Calculated properties

Q: What does r2SCAN-D4//ωB97X-D3(BJ) (ωB97X-V for some structures) give for the formation of WO(N(CH3)2)F3 and SiH3F from WOF4 and SiH3N(CH3)2 by gas-phase ligand exchange (remark: not checked against measurements)?
A: The activation enthalpy at 298 K (from separated reactants, singlet path) is -23.7 kJ/mol.

Q: What does r2SCAN+rVV10 give for a neutral Mg atom on Ga's site in clean GaAs(111)B-2×2 (1.66 nm² cell)?
A: The mean length of the Mg atom's bonds to the host (in the second atomic layer) is 2.57 Å, the mean length of the Mg atom's bonds to the host (in the fourth atomic layer) is 2.55 Å and the mean length of the Mg atom's bonds to the host (in the sixth atomic layer) is 2.53 Å.

Q: What does HSE06 ΔSCF give for an O atom (bonded to 3 Al at 1.79 to 1.84 Å; 5.2 Å from the defect's centre; 3.1 Å into the amorphous Al2O3 from the interface at the Ga face (0001) of GaN) at an O vacancy (charge +2; 1.1 Å into the amorphous Al2O3 from the interface at the Ga face (0001) of GaN) in a stack of Al2O3/GaN(0001) interface (remark: atoms' shifts narrowly missed their lab check; one small model of the interface; the glass has partly ordered; includes a wider rearrangement of the stack)?
A: The core-level O 1s binding-energy shift (relative to the same atom without the defect) is 0.96 eV.

Task: estimate the DFT-HSE06 result for Ga_Hf–Sc_Hf in ordered Hf0.5Zr0.5O2 [Pc] (polar orthorhombic phase, Hf and Zr in alternate (001) planes, charge -1, spin 1/2, about C1 symmetry, nucleus: O with 1 Ga at 2.00 Å, 1 Zr at 2.34 Å and 1 Sc at 2.41 Å, with the most spin) (remark: this charge is never the stable one).
Answer: isotropic ¹⁷O hyperfine coupling a -49.2 MHz, axial ¹⁷O hyperfine coupling b (A∥ = a + 2b) -124 MHz, quadrupole coupling eQVzz/h of ¹⁷O -13.4 MHz, field-gradient asymmetry η 0.41, net spin on the atom (in its Voronoi cell) 0.834 electrons and net s spin on the atom (in its PAW sphere) 0.012 electrons

Q: What does G0W0@ωB97X-D3(BJ)//ωB97X-D3(BJ) give for gaseous Zn(nBu) (name: butylzinc) (remark: not checked against measurements)?
A: The binding energy of occupied level 1 (counted from the highest, with levels of like energy grouped) is 7.0 eV, the binding energy of occupied level 2 (counted from the highest, with levels of like energy grouped) is 9.5 eV, the binding energy of occupied level 3 (counted from the highest, with levels of like energy grouped) is 10.5 eV, the binding energy of occupied level 4 (counted from the highest, with levels of like energy grouped) is 11.8 eV, the binding energy of occupied level 5 (counted from the highest, with levels of like energy grouped) is 12.2 eV and the binding energy of occupied level 6 (counted from the highest, with levels of like energy grouped) is 13.4 eV.

Q: What does r2SCAN + T-matrix give for a Pt_Si center in 4H-silicon carbide (polytype 4H, Si h-site, defect charge -1, spin 2S = 3) (remark: not checked against measurements; the defect's scattering is probably a little low; a charged defect's resonance can depend on the cell's size; leaves out scattering by the defect's spin or reorientation)?
A: The lowest resonant phonon-scattering frequency (sharp or broad, from the scattering phase shifts) is 3.0 THz.

Q: What does r2SCAN+rVV10//rev-vdW-DF2 give for SiH3N(CH3)2 adsorbed on Si-terminated tetragonal MoSi2(112) precovered with 8.1 Cl per nm² (1.24 nm² cell) (remark: the same calculation in rev-vdW-DF2 missed its lab check on clean surfaces; the surface itself rearranges; the layer has a lower arrangement that the search missed; may include a further rebuilding of the surface)?
A: The adsorption energy (negative if bound) is -0.53 eV.

Task: estimate the r2SCAN+rVV10 result for the etch step (*Si)SiF3 + Br(g) → *Si• + SiBrF3(g) (Br• breaking the last Si-Si back bond; once the site has reacted with 2 F2) on F-terminated Si(110) with one F per top-layer Si atom (1.25 nm² slab cell).
Answer: Si-Br distance at the transition state (a bond that the reaction forms) 2.75 Å, Si-Si distance at the transition state (a bond that the reaction breaks) 2.44 Å and lower bound on the transition state's imaginary frequency 213 cm-1

Task: estimate the optB88-vdW//rev-vdW-DF2 result for the step MoOCl3* + Zn* → MoOCl2* + ZnCl* on Mo(110) with a preadsorbed Zn coverage of 14.3 nm⁻² (slab cell with a surface area of 1.12 nm²) (remark: the same calculation in rev-vdW-DF2 missed its lab check on clean surfaces' barriers; the clean surface's value is doubtful; the top lies below the separated reactants or products).
Answer: energy of the transition state less that on the clean surface, both relative to the gas 3.45 eV

Q: What does rev-vdW-DF2 give for the reaction NiCp2(g) + 3 Al(N(CH3)2)3(g) → NiAl3(s) + 9 CH3NCH2(g) + 5 C2H2(g) + 9/2 H2(g) (remark: this method missed its lab check, putting depositions too far uphill)?
A: The electronic reaction energy is 20.98 eV, the reaction free energy with each gas at 1 bar (200 °C) is 8.25 eV, the reaction free energy with each gas at 1 bar (300 °C) is 6.01 eV and the reaction free energy with each gas at 1 bar (400 °C) is 3.75 eV.

Q: What does DFT-HSE06 give for O-site Cl in amorphous In-Zn mixed oxide ([In]:[Zn] = 1:2) (averaged across sites) (remark: a learned potential made the glass; not checked against measurements; the sites that gave a value needn't be typical)?
A: The reaction energy of filling the O vacancy (negative if favourable) (from ½Cl2, charge +2 when empty and +1 when filled, Fermi level at the conduction band minimum) is -1.99 eV.

Q: What does r2SCAN on r2SCAN+rVV10 geometries give for a surface Zr atom (bonded to 6 O, and to N of the adsorbate; 1.4 Å below the adsorbate-free surface's top heavy atom; one of 2 alike) beside intact adsorbed Hf(NEtMe)4 on hydroxylated m-ZrO2(-111) at a bridging OH coverage of 4.5 nm⁻² (surface coverage 0.75 nm⁻²) (remark: at best metastable, as a reacted form is lower; a bond of the surface opens)?
A: The Bader charge of Zr (ground state) is 2.65 e, the Bader charge of Zr (with the core hole, counting its charge) is 2.66 e and the range of the initial-state Zr 3d5/2 shifts over the like atoms (highest less lowest) is 0.22 eV.

Q: What does r2SCAN on HSE06 geometries give for C_N–Zr_Al in 2H-aluminum nitride (charge +1, spin 1/2, about C3v symmetry, nucleus: C with 3 Al at 1.97 Å and 1 Zr at 2.10 Å, part of the defect and with the most spin)?
A: The net spin on the atom (in its Voronoi cell) is 0.637 electrons.

Q: What does DFT-r2SCAN give for an interstitial O atom near the interface of Al2SiO5 with GaN(0001) (1.3 Å into the amorphous Al2SiO5 from interface 2, the N face, (000-1), of GaN against Al2SiO5, bonded to 2 Al + 1 Si at charge +2, bonded to 3 Al at charge -2, Fermi level at the VBM of GaN, against O2 molecules) (remark: one site in one model; includes a wider rearrangement of the stack; its depth differs with its charge; not checked against measurements)?
A: The formation energy (charge -2) is 1.91 eV.

Task: estimate the HSE06 on r2SCAN geometries result for a Ga atom (bonded to 4 O; 3.20 Å from the defect) at interstitial H (charge -1; as a hydroxyl; nearest metals Zn at 2.4 Å, Ga at 2.5 Å, Ga at 2.6 Å, Zn at 2.7 Å and Ga at 3.0 Å) in a-Ga-Zn-O (cation ratio Ga:Zn = 1:1) (remark: such values missed their lab check; a learned potential made the glass; metals trap two of the electrons; includes a lasting rearrangement of the glass; the sign means little, as η is near 1).
Answer: quadrupole coupling C_Q of ⁷¹Ga -26.8 MHz

Task: estimate the DFT-PBEsol result for Sn diffusion along the (11-22)[1-100] symmetric tilt grain boundary in hcp Ru (remark: the same calculation in r2SCAN missed its lab check).
Answer: activation energy including any defect formation (along [1-100]) 4.30 eV, activation energy including any defect formation (along [11-2-3]) 3.84 eV, activation energy in the easiest direction minus the bulk's -1.22 eV and activation energy in the easiest direction minus the bulk's, plus the segregation energy -1.81 eV

Q: What does RPBE//rev-vdW-DF2 give for the reaction CH2CHCH2* → CH2CHCH* + H* on Al/Rh-terminated RhAl(110) precovered with 4.0 Al(CH3) per nm² (1.01 nm² cell)?
A: The activation barrier from the adsorbed reactant is 1.21 eV, the reverse activation barrier from the separately adsorbed products is 0.52 eV and the energy of the transition state less that on the clean surface, both relative to the gas is 0.42 eV.

Task: estimate the DFT-r2SCAN result for ZnSe (space group F-43m) doped with 3.4×10²⁰ cm⁻³ Li occupying 1.56% of the Zn sublattice (periodic neutral impurities, r2SCAN lattice of the undoped host, spin-orbit coupling neglected) (remark: not checked against measurements).
Answer: number of free holes per dopant 1

Task: estimate the harmonic transition-state theory on r2SCAN+rVV10//rev-vdW-DF2 result for the reaction Ni(iPr-amd)2* → Ni(CH3CH(CH3)NC(CH2)NCH(CH3)CH3)(iPr-amd)* + H* on Ni/Si-terminated NiSi(111) precovered with 3.9 Cl per nm² (1.54 nm² cell, iPr-amd: N,N'-diisopropylacetamidinate) (remark: the same calculation in rev-vdW-DF2 missed its lab check on clean surfaces' barriers; the surface itself rearranges; the layer rearranges into a higher form than its reference, and a lower one may exist; an adsorbed state may be short-lived; the saddle has no imaginary mode on a rigid slab; the search may have missed a lower arrangement of the layer; may be too fast, as any rise to the separated fragments isn't counted).
Answer: log10 of the forward rate constant in s⁻¹ (200 °C) -1.7, log10 of the forward rate constant in s⁻¹ (300 °C) 0.8 and log10 of the forward rate constant in s⁻¹ (400 °C) 2.5

Q: What does r2SCAN+rVV10 give for the reaction O-BH2* + O3 → O-BH(OOOH)* (oxidant's insertion; following O-H* + BH3 → O-BH2* + H2; the grafted B is bonded to one O of the surface) on α-cristobalite SiO2(101) with 4.9 single Si-OH groups per nm² (in-plane supercell area 1.63 nm²)?
A: The zero-point correction to the adsorption energy before reaction is 0.03 eV and the zero-point correction to the reaction energy (from the separated reactants to the product) is 0.20 eV.

Task: estimate the HSE06 on r2SCAN geometries result for an O atom (bonded to 1 In and 2 Ga; 3.16 Å from the defect) at an O vacancy holding two H (charge 0; as two H on metals; the missing O was bonded to 1 In, 2 Ga and 1 Zn; nearest metals Ga at 2.0 Å, Ga at 2.2 Å, In at 2.3 Å, Zn at 2.8 Å and Ga at 3.4 Å) in amorphous multicomponent oxide with In, Ga and Zn cations in a mole ratio of 2:3:1 (remark: such values missed their lab check; a learned potential made the glass).
Answer: quadrupole coupling C_Q of ¹⁷O 5.24 MHz

Q: What does RPBE give for an intact Al–O bond near the interface of non-crystalline Al2O3 on a monolayer of WSe2 (1.8 Å into the amorphous Al2O3 from interface 1, total charge 0, reaction: among the atoms of Al-O + H2, a step that breaks Al-O and H-H and forms Al-H, Al-O and O-H) (remark: one path at one site in one model; not checked against measurements)?
A: The energy of the initial state relative to the neutral site alone and H2 in the gas is 1.07 eV and the energy of the final state relative to the neutral site alone and H2 in the gas is 1.48 eV.

Q: What does PW6B95-D3(BJ)//ωB97X-D3(BJ) give for the gas-phase reaction HfCp2Cl2 + cyclo[OSiH2OSiH2] → Hf(OSiH2OSiH2(cyclo[CHCHCHCHCH]))CpCl2 (second reactant: a molecular model of a siloxane ring of two Si; surface modeled: silica) (remark: not checked against measurements)?
A: The reaction enthalpy at 298 K is -57.6 kJ/mol.

Q: What does DFT-r2SCAN give for a N_O center in anatase titania (total spin moment of 0 μB in the +1 charge state and 1 μB in the 0 charge state, with a metastable structure in the +1 charge state) (remark: one charge is never the lowest (negative U); a lower electronic state was found; such energies were too low in their lab check)?
A: The vertical emission energy if radiative (electron capture at charge +1) is 1.74 eV.

Task: estimate the DD-PBE0 on HSE06 geometries result for Fe on In's site in zinc-blende InP [F-43m] (charge -1, spin 2, about D2d symmetry, nucleus: In with 4 P at 2.54 to 2.57 Å, 4.13 Å from the atom with the most spin, mean of 8 alike) (remark: the isotropic part lacks core polarization).
Answer: isotropic ¹¹⁵In hyperfine coupling a 11.6 MHz and axial ¹¹⁵In hyperfine coupling b (A∥ = a + 2b) 0.77 MHz

Task: estimate the rev-vdW-DF2 result for an ordered monolayer of the thiol C18H38S (R-SH → RS* + H*, R = octadecyl, H* on a surface anion) on clean MgO(100) surface (molecular coverage 3.79 nm⁻², 1 per periodic cell) (remark: not checked against measurements; protons moved, so the layer isn't quite the equation's product).
Answer: reaction energy per molecule (from the uncoated surface and the gas, negative if favourable) -1.93 eV and reaction energy per area (from the uncoated surface and the gas, negative if favourable) -7.3 eV/nm²

Task: estimate the LAK ΔSCF on r2SCAN geometries result for an In atom (with a share of the trapped electrons; neighbours O at 2.13, 2.15, 2.23 and 2.28 Å; nearest metal Zn at 2.61 Å; 4.44 Å from the defect) at interstitial H (charge -1; as a hydroxyl; nearest metals Zn at 2.3 Å, In at 2.5 Å, Zn at 2.5 Å, Zn at 2.7 Å and In at 3.0 Å) in a-In-Zn-O (cation ratio In:Zn = 1:1) (remark: not checked against measurements; a learned potential made the glass; it may ionize in a larger cell; metals trap two of the electrons, and in HSE06 such forms are almost never as stable as charge +1; includes a lasting rearrangement of the glass; without the cell's charged background, about 0.2 eV higher per unit of positive charge).
Answer: core-level In 3d binding-energy shift (relative to its element's mean in the defect-free film) -0.75 eV

Q: What does PBEsol on HSE06 geometries give for a Ni_C center in diamond (carbon) (charge state -2, S = 1, approximately C_3v symmetry)?
A: The net spin on all the C atoms is 1.07 electrons and the net spin on all the Ni atoms is 0.93 electrons.

Q: What does rev-vdW-DF2 give for a bilayer heterojunction with a PtSe2 top layer and a polar CuInP2Se6 bottom layer (commensurate √3×√3/1×1 stack, 30° relative rotation, matching strain applied to the polar layer, its dipole moment directed towards PtSe2, which faces its copper side) (remark: not checked against measurements; sensitive to the choice of valence shells)?
A: The interlayer binding energy is 20.17 meV/Å² and the interlayer spacing between the facing atomic planes is 3.010 Å.

Task: estimate the G0W0@ωB97X-D3(BJ)//ωB97X-D3(BJ) result for gaseous TiMe (name: methyltitanium) (remark: not checked against measurements).
Answer: binding energy of occupied level 1 (counted from the highest, with levels of like energy grouped) 6.4 eV, binding energy of occupied level 2 (counted from the highest, with levels of like energy grouped) 7.2 eV, binding energy of occupied level 3 (counted from the highest, with levels of like energy grouped) 8.8 eV, binding energy of occupied level 4 (counted from the highest, with levels of like energy grouped) 9.1 eV, binding energy of occupied level 5 (counted from the highest, with levels of like energy grouped) 12.9 eV and binding energy of occupied level 6 (counted from the highest, with levels of like energy grouped) 20.7 eV

Q: What does r2SCAN+rVV10 give for CHF3 adsorbed on bare Si0.5Ge0.5(100), with buckled dimers (p(2×2)) (coverage 0.82 per nm², intact) (remark: one random arrangement of the alloy)?
A: The shortest nonbonded distance from adsorbate F to surface Si is 3.09 Å, the largest change in C-F bond length on adsorption is 0.010 Å and the largest change in C-H bond length on adsorption is -0.001 Å.

Q: What does DFT-HSE06 give for a regular Al atom (as a self-trapping site) near the interface of amorphous Al2O3 on amorphous InGaZn4O7 (3.7 Å into the amorphous Al2O3 from interface 2, at a site bonded to 4 O) (remark: one site in one model)?
A: The net spin moment (charge state 0) is 0.00 μB.